Computed values

At the transition-state theory on r²SCAN+rVV10 (no better than guessing on published processes) level, the initial uptake of GaCl3 after the inhibitor aniline (100 Pa; a full layer wherever it stays) on Mo(110) (clean) vs. a-SiO₂ (4.1 OH nm⁻²) (under 10 Pa of precursor) (remark: this method missed its lab check on sticking probabilities; first steps on ideal surfaces, not a film's selectivity; one patch of a glass that a learned potential made; the limits are for a further step that takes 1 s or no time; the slab has a lower form; this approach missed its lab check on selectivity; uptake on Mo(110) is rough) shows a lower bound on log10(r_uptake on Mo(110) / r_uptake on SiO₂) at 250 °C of -8.0, a lower bound on log10(r_uptake on Mo(110) / r_uptake on SiO₂) at 350 °C of -8.5, a log10(uptake rate on Mo(110) / uptake rate on SiO₂) at 250 °C, upper limit of 0.1 and a log10(uptake rate on Mo(110) / uptake rate on SiO₂) at 350 °C, upper limit of 0.4.